formula; space group; case; theory; remark; result
cubic Ba2HfNbO6; Fm-3m, #225; biaxial ε_∥ = +2%, (111) plane; r²SCAN; -; volume per atom 14 Å3/atom
orthorhombic Ta3W13; Amm2, #38; uniaxially strained by +1% along [010]; PET-MAD-S 1.6 (machine-learned potential); -; volume per atom 16 Å3/atom
tetragonal Co4Ni3Ag; P-4m2, #115; -; r²SCAN; -; "lattice constant a 3.620 Å; lattice parameter c 7.010 Å; density 9.392 g/cm3; nearest-neighbor distance averaged over all atoms 2.456 Å"
InAlPSb; P21/m; +2% biaxial strain in the (001) plane, other dimensions held; r²SCAN; -; "electronic DOS in a window of about ±0.2 eV centered on the Fermi energy 0.295 states/eV per atom; total energy per atom referenced to zero strain 7.172 meV atom⁻¹; avg. in-plane stress (+ = tension) 2.374 GPa"
monoclinic MnCo4Pd; P2/m, #10; -; r²SCAN; -; "lattice constant a 4.389 Å; b-axis lattice constant 2.641 Å; lattice parameter c 6.303 Å; density 9.033 g/cm3; nearest-neighbor distance averaged over all atoms 2.469 Å; cell angle beta (conventional cell) 92.39 °"
Li3TaSSe3; R3m; -; PBEsol; -; "G_VRH 5.69 GPa; E_VRH 14.46 GPa; elastic modulus C11 17.31 GPa; elastic modulus C12 4.91 GPa; elastic modulus C13 8.76 GPa"
orthorhombic Tl2FeFCl3; Immm, #71; -; CHGNet 0.3.0 (machine-learned potential); not the ground state; "G_VRH 4.71 GPa; E_VRH 12.78 GPa; ν_H 0.356; polycrystalline longitudinal elastic wave velocity v_l 1.986 km/s; transverse elastic wave velocity in the polycrystal 0.940 km/s; elastic Debye temperature θ_D 106.0 K"
hexagonal mercury telluride; P6_3/mmc, #194; under an applied pressure of 1 GPa; PBEsol; doubtful: the k-mesh, or the interpolation on it, may be too coarse; "lattice constant a 4.839 Å; lattice parameter c 6.447 Å; nearest-neighbor distance averaged over all atoms 2.794 Å; shortest center-to-vertex distance in the Te coordination polyhedron 2.794 Å; distance from Te to its farthest first-shell neighbor 2.794 Å"
anti-rutile dititanium nitride; -; -; HSE06; -; calculated energy band gap 0.0 eV
NbCrPt6; P-6m2; -; LDA; -; "electronic DOS in a window of about ±0.2 eV centered on the Fermi energy 0.963 states/eV per atom; spin polarization near the Fermi level 38.91 %; maximum site-projected spin moment 2.636 Bohr magnetons"
monoclinic In4BP2Sb3; C2, #5; -; PBEsol; -; formation energy 0.3 eV atom⁻¹
orthorhombic FePd3Pt5; Imm2, #44; alternating spin-up and spin-down (110) planes; r²SCAN; -; magnetic moment 0.0 μB per atom